Calculated properties

[r²SCAN+rVV10] initially bare Si(111)-(2×2) adatom–rest-atom surface after adsorption of 3.9 HF per nm², removal of one surface atom as SiF2(g), 1.53 nm² cell (remark: not checked against measurements; a rebuilt layer, which a real surface needn't reach; an upper bound): energy required for removal at the least strongly held site found, any ligands being taken from the surface = 2.54 eV